First-principles data

DFT-PBEsol run on HfNbMn2 [P4/mmm] (remark: without LO-TO splitting) finished: maximum zone-center phonon frequency (no LO-TO splitting) = 268 1/cm
DFT (LDA) run on SrBiSbSnO6 [R3] (remark: doubtful: it includes the strain energy of another functional's geometry) finished: energy of mixing ΔE_mix (reference states: SrBi2SnO6 and SrSb2SnO6, both in space group R3) = 18.36 meV atom⁻¹
EAM (force field) run on Zr2AgAl [P4/mmm], uniaxially strained by +1.5% along [110] (remark: without LO-TO splitting) finished: maximum zone-center phonon frequency (no LO-TO splitting) = 233 1/cm
HISS run on AuZn2Al6 [P-62m] (remark: without LO-TO splitting) finished: maximum zone-center phonon frequency (no LO-TO splitting) = 307 1/cm
HSE12s run on WNi3 [R-3m] finished: net magnetic moment μ = 1.2 μ_B/atom
MS-B86bl run on YTiB4 [Pmmm] finished: D(E) averaged from about 0.4 eV below to about 0.4 eV above EF = 0.233 states/eV per atom
DFT-r2SCAN run on B3N2P [C222], at p = 6 GPa finished: maximum first-shell B–neighbour separation r_max = 1.836 angstrom, volume change = -2.112 %
DFT-PBEsol run on Sr2H2BrI [P4mm] finished: cell volume per atom = 23 Å³/atom
r2SCAN-L run on Y2TeH4 [R-3m] (remark: doubtful) finished: electron effective mass m* = 1.21 m0
vdW-DF2 run on Sr2CaZr3N6 [C2/m] finished: harmonic mean of the directional hole effective masses = 0.435 m0, energy of mixing ΔE_mix (reference states: CaZrN2 and SrZrN2, both in space group R-3m) = 12.05 meV atom⁻¹
SevenNet-l3i5 (machine-learned potential) run on VTa2NbC4 [P4/mmm] finished: incompressibility = 337 GPa
DFT (LDA) run on Na2CdGeSe2S2 [C2] (remark: doubtful: it includes the strain energy of another functional's geometry) finished: formation energy from the elements = -0.8 eV per atom
vdW-DF-C09 run on Nb2MoRu [Fm-3m] finished: frequency of the lowest Γ-point optical mode (negative values denote imaginary frequencies) = 192.8 1/cm
DFT-r2SCAN run on Ca3GaO [Pm-3m] finished: cell volume per atom = 22 Å³/atom
DFT-HSE06 run on LaAlS2 [Pm] finished: cell volume per atom = 22 Å³/atom
EAM (force field) run on Ag5Al [P4/mmm], +1.5% [100] uniaxial strain, lateral dimensions fixed (remark: without LO-TO splitting) finished: maximum zone-center phonon frequency (no LO-TO splitting) = 234 1/cm